TiAgAl2 (P4mm), neutral Ag vacancy, 32-atom cell, from the pure elements
functional: r²SCAN+D3(BJ)-ATM
formation energy E_f: 0.98 eV

(100) Cs2CuAuI6 surface (I4/mmm), slab thickness = 16.1 Å
functional: hybrid DFT (HSE06)
E_vac − E_CBM: 4.79 eV

(11-20) Hf4AuSnN2 surface (P-6m2), slab thickness = 8.1 Å
functional: hybrid DFT (HSE06)
E_vac − EF: 3.61 eV

(111) Hf2Co6B surface (Fm-3m), slab thickness = 17.2 Å
functional: DFT (PBEsol)
E_vac − EF: 4.94 eV

ordered In3Se3.5S0.5 (R-3m), dopant pair: middle
functional: rVV10
mean density of states in a window of roughly ±0.4 eV centred on EF: 0.207 states/eV per atom
pair binding energy (negative = bound): -0.013 eV

germanium disulfide (I-42d), point defect Sb_Ge, substituted fraction x = 1/16
functional: hybrid DFT (HSE06)
total magnetization of the cell: 1 Bohr magnetons
max. atomic spin moment ms: 0.139 Bohr magnetons

magnesium boron nitride (P4/mmm), point defect C_B, substituted fraction x = 1/8
functional: hybrid DFT (HSE06)
remark: doubtful: it includes the strain energy of another functional's geometry
substitution energy E_sub: 3.42 eV

Ta3W2C5 (Immm), (010) surface, 8.8 Å film
functional: DFT (r2SCAN)
surface energy σ: 1.35 J m⁻²

silver aluminum selenide (P-4m2), point defect Sn_Al, substituted fraction x = 1/8
functional: DFT (r2SCAN)
unit-cell edge length a: 3.996 angstrom
c-axis length: 6.315 angstrom
mean dopant-site bond length (CN = 4): 2.728 angstrom
lattice volume change on a per-atom basis: 2.538 %

ordered CdS0.25Se0.75 (Pm), neutral point defect v_Se (site 6 of 6), 32 atoms per supercell, pure elements as reference
functional: DFT (PBEsol)
formation energy E_f: 2.74 eV

Pt7Cu (Fm-3m), point defect Co_Cu, substituted fraction x = 1/4
functional: DFT (PBEsol)
remark: doubtful
substitution energy E_sub: 0.38 eV

(10-10) Co3Pd surface (P63/mmc), slab thickness = 8.9 Å
functional: HISS
remark: doubtful: the result may owe much to the strain of another method's geometry
max. atomic spin moment ms: 2.279 Bohr magnetons

CsRbNa2Se2 (P4mm), neutral point defect v_Rb, 24 atoms per supercell, pure elements as reference
functional: DFT (PBEsol)
formation energy E_f: 2.71 eV

Ag5Cu, film, in (010) orientation,, ~8 Å thick ({11-20} of the parent hexagonal lattice)
functional: DFT (r2SCAN)
E_vac − EF: 4.19 eV

NbMoS2Se2 (P-1), neutral point defect v_Nb, supercell of 24 atoms
functional: v2-sregTM
remark: doubtful: the average over energy may be far from the value at the Fermi level itself, and can even change the other way
mean density of states in a window of roughly ±0.4 eV centred on EF: 0.425 states/eV per atom

(010) Pb5S2SeTe2 surface (Imm2), slab thickness = 6.2 Å
functional: HSEsol
calculated Eg: 1.73 eV

Ti2Mo2Rh (I4/mmm)
functional: OFR2
mean density of states in a window of roughly ±0.2 eV centred on EF: 0.433 states/eV per atom

(100) Cu8Si surface (I4/mmm), slab thickness = 7.5 Å
functional: HSE12
E_vac − EF: 4.32 eV

(001) CoCu2Al8 surface (C2/m), slab thickness = 14.9 Å
functional: DFT (r2SCAN)
mean density of states in a window of roughly ±0.2 eV centred on EF: 0.323 states/eV per atom

NaCd2InS4 (I-42m), (100) surface, 9.0 Å film
functional: DFT (r2SCAN)
surface energy σ: 0.61 J m⁻²

Hf3NbCN2 (Imm2), (010) surface, 11.3 Å film
functional: r²SCAN+SOC
E_vac − EF: 3.13 eV

YZr5Zn6 (Immm), neutral point defect v_Zr (site 1 of 3), 24 atoms per supercell, pure elements as reference
functional: SevenNet-0 (machine-learned potential)
formation energy E_f: 1.28 eV

ZrTi2Ni4Ge4 (Imm2)
functional: DFT (PBEsol)
cell volume per atom: 14.0 Å³/atom

CuGeAsS (R3m), point defect P_As, doped with 25% phosphorus
functional: DFT (r2SCAN)
unit-cell edge length a: 3.820 angstrom
c-axis length: 18.72 angstrom
mean dopant-site bond length (CN = 4): 2.358 angstrom
lattice volume change on a per-atom basis: -1.704 %